Calculated properties

When the (010) surface of LaVOSe2 (C2/m) (3.9 Å film) is calculated with HSE06 (remark: doubtful: it includes the strain energy of another functional's geometry), the surface energy is 0.43 J/m2.
We ran PBEsol+SOC on the CeAl(110) surface (Cmcm) (slab thickness = 8.6 Å) and found that its surface energy is 1.27 J/m2.
When the barium magnesium tetrafluoride(010) surface (Cmcm) (slab thickness = 14.4 Å) is calculated with PET-OMAD-S (machine-learned potential), the surface energy is 0.25 J/m2.
When the NiCu2(0001) surface (P-3m1) (slab thickness = 18.4 Å) is calculated with HSE06 (remark: doubtful: it includes the strain energy of another functional's geometry), the surface energy is 1.35 J/m2.